Computed values

compound, case, functional, remark, log10 of the prefactor of the reaction from the adsorbed state in s⁻¹ at 250 °C, "log10 k_fwd (k_fwd in s⁻¹, adsorbed reactant) at 250 °C"
pristine Cu(111), "reaction Ru(PhEt)(Et-chd) → Ru(PhEt)* + Et-chd* (Ru(PhEt)(Et-chd) = (1-ethyl-1,4-cyclohexadiene)(ethylbenzene)ruthenium) at a full inhibitor layer of pyridine (bound by pyridine → C5H4N* + ½ H2; 4.7 per nm²), less one molecule per cell,, 1.48 nm² cell, gas at 10 Pa", transition-state theory on r2SCAN+rVV10, "not checked against measurements; a higher saddle may lie on the way; a spectator ligand has slipped on or left its metal; from a constrained structure, not a true saddle; the inhibitors move aside, over an unknown barrier; with estimated vibrations", 15.9, -15.0